Simulation summary

| compound | space group | theory | remark | enthalpy of formation [eV atom⁻¹] |
|---|---|---|---|---|
| Ta$_{2}$V$_{3}$C$_{2}$N$_{3}$ | P3m1 | SevenNet-l3i5 (machine-learned potential) | - | -0.7 |
| ordered SnSb$_{0.5}$As$_{2.5}$ | Fmm2 | PET-MAD-S 1.6 (machine-learned potential) | - | 0.0 |
| BaAg$_{2}$MoS$_{4}$ | I222 | HSE06 | not the ground state | -0.8 |
| MnCo$_{2}$Ni$_{2}$ | C2/m | HSE06 | doubtful | -0.2 |
| Ba$_{3}$SrBi$_{2}$In$_{2}$S$_{10}$ | Cm | PBEsol | - | -1.3 |
| RbAuSe$_{2}$ | P4/mbm | r2SCAN | - | -0.7 |
| Mg$_{2}$Cd$_{2}$Se$_{3}$S | Pmm2 | r2SCAN | - | -1.1 |
| ZnIn3PTe2Se2 | P1 | BEEF-vdW | - | -0.4 |